First-principles data

r2SCAN predicts that an O atom (bonded to 2 In and 2 Zn; 3.65 Å from the defect) at interstitial H (charge +1; as a hydroxyl; nearest metals In at 2.7 Å, Zn at 2.8 Å, In at 2.8 Å, In at 3.1 Å and In at 3.1 Å) in amorphous InGaZnO4 (cooled at 270 K/ps) (remark: not checked against measurements; a learned potential made the glass; includes a lasting rearrangement of the glass; without the cell's charged background, about 0.2 eV higher per unit of positive charge; with the core hole its sign may differ) has an initial-state O 1s binding-energy shift (relative to its element's mean in the defect-free film) of -0.07 eV and an initial-state O 1s binding-energy shift (relative to the same atom without the defect) of 0.01 eV.